Simulation summary

Crystal, Symmetry, Case, Theory, Calculated energy gap [eV], expt.
CB4Cl6O, R3m, at 4.5 GPa, HSE06+D3(BJ), 5.1, -
rock salt rubidium iodide, -, -, HSE06, 4.9, band gap = 6.1 eV (rocksalt)